NiAs-type ScTe (P63/mmc)
functional: r2SCAN+rVV10, for the best-conducting or the mean polarisation
remark: above a zero of ε1 at 2.02 eV that is too damped to count
lowest plasmon energy (best-conducting or mean polarization): 7.66 eV

Ba2 Bi1 Sn2 (Cmmm, No. 65)
functional: r2SCAN+rVV10, for the best-conducting or the mean polarisation
remark: above a zero of ε1 at 0.74 eV that is too damped to count
lowest plasmon energy (best-conducting or mean polarization): 10.31 eV

Cr2 Cu1 S4 (Fd-3m, No. 227)
functional: r2SCAN, for the best-conducting or the mean polarisation
remark: above a zero of ε1 at 1.01 eV that is too damped to count
lowest plasmon energy (best-conducting or mean polarization): 22.12 eV

As2 Pt6 Sr1 (Pa-3, No. 205)
functional: r2SCAN, for the best-conducting or the mean polarisation
remark: above a zero of ε1 at 0.82 eV that is too damped to count
lowest plasmon energy (best-conducting or mean polarization): 23.49 eV

C3 Ta2 Ti1 (Immm, No. 71)
functional: r2SCAN, for the best-conducting or the mean polarisation
remark: above a zero of ε1 at 2.08 eV that is too damped to count
lowest plasmon energy (best-conducting or mean polarization): 10.74 eV

ordered Ta0.25Nb0.75Te2 (P-6m2, No. 187)
functional: r2SCAN, for the best-conducting or the mean polarisation
remark: above a zero of ε1 at 0.83 eV that is too damped to count
lowest plasmon energy (best-conducting or mean polarization): 18.85 eV

Ga1 Hf2 (I4/mcm, No. 140)
functional: r2SCAN, for the best-conducting or the mean polarisation
remark: above a zero of ε1 at 2.07 eV that is too damped to count
lowest plasmon energy (best-conducting or mean polarization): 16.97 eV

La2GeSi2 (Cmcm)
functional: r2SCAN, for the best-conducting or the mean polarisation
remark: above a zero of ε1 at 0.92 eV that is too damped to count
lowest plasmon energy (best-conducting or mean polarization): 14.26 eV

Al3 Fe8 (R-3m, No. 166)
functional: r2SCAN, for the best-conducting or the mean polarisation
remark: above a zero of ε1 at 5.37 eV that is too damped to count
lowest plasmon energy (best-conducting or mean polarization): 17.10 eV

Cu1 Rh1 Zr1 (P4/nmm, No. 129)
functional: r2SCAN, for the best-conducting or the mean polarisation
remark: above a zero of ε1 at 1.73 eV that is too damped to count
lowest plasmon energy (best-conducting or mean polarization): 12.52 eV

Ca3Zn (Cmcm)
functional: r2SCAN, for the best-conducting or the mean polarisation
lowest plasmon energy (best-conducting or mean polarization): 3.90 eV

Nd4SbTe3 (Cmmm)
functional: r2SCAN+rVV10, for the best-conducting or the mean polarisation
lowest plasmon energy (best-conducting or mean polarization): 1.70 eV

Zr2NbGe2 (P4/mbm)
functional: r2SCAN, for the best-conducting or the mean polarisation
remark: above a zero of ε1 at 0.74 eV that is too damped to count
lowest plasmon energy (best-conducting or mean polarization): 18.33 eV

Ag1 Nd2 Pd2 (P4/mbm, No. 127)
functional: r2SCAN, for the best-conducting or the mean polarisation
remark: above a zero of ε1 at 2.70 eV that is too damped to count
lowest plasmon energy (best-conducting or mean polarization): 10.73 eV

Lu1 Pd3 (Pm-3m, No. 221)
functional: r2SCAN, for the best-conducting or the mean polarisation
remark: above a zero of ε1 at 1.21 eV that is too damped to count
lowest plasmon energy (best-conducting or mean polarization): 10.20 eV

3R-NbS2 (R3m), wavelength: 633, thickness: 10
functional: r2SCAN, for the best-conducting or the mean polarisation
lowest plasmon energy (best-conducting or mean polarization): 1.04 eV
interband onset energy (interband ε₂ = 1, best-conducting or average polarisation): 0.74 eV

Sb1 Sc3 Se2 (C2/c, No. 15), wavelength: 633, thickness: 10
functional: PBEsol, for the best-conducting or the mean polarisation
remark: above a zero of ε1 at 1.31 eV that is too damped to count
lowest plasmon energy (best-conducting or mean polarization): 17.01 eV

Ho1 Ru1 Si1 (Pnma, No. 62)
functional: r2SCAN, for the best-conducting or the mean polarisation
remark: above a zero of ε1 at 1.07 eV that is too damped to count
lowest plasmon energy (best-conducting or mean polarization): 17.74 eV

S1 Se3 Y3 (I4132, No. 214)
functional: r2SCAN, for the best-conducting or the mean polarisation
lowest plasmon energy (best-conducting or mean polarization): 1.39 eV

Mg1 N5 Ti4 (C2/m, No. 12)
functional: r2SCAN, for the best-conducting or the mean polarisation
remark: above a zero of ε1 at 2.10 eV that is too damped to count
lowest plasmon energy (best-conducting or mean polarization): 11.74 eV

ordered W0.5Mo0.5 (Cmmm, No. 65)
functional: r2SCAN, for the best-conducting or the mean polarisation
remark: above a zero of ε1 at 1.48 eV that is too damped to count
lowest plasmon energy (best-conducting or mean polarization): 10.78 eV

ordered ScSe0.75S0.25 (Cmmm, No. 65)
functional: r2SCAN, for the best-conducting or the mean polarisation
lowest plasmon energy (best-conducting or mean polarization): 2.57 eV

Hf2 Rh1 Ta2 (I4/mmm, No. 139)
functional: r2SCAN, for the best-conducting or the mean polarisation
remark: above a zero of ε1 at 3.60 eV that is too damped to count
lowest plasmon energy (best-conducting or mean polarization): 20.11 eV

O1 Sn1 Ti3 (Cmcm, No. 63)
functional: r2SCAN, for the best-conducting or the mean polarisation
remark: above a zero of ε1 at 1.18 eV that is too damped to count
lowest plasmon energy (best-conducting or mean polarization): 16.14 eV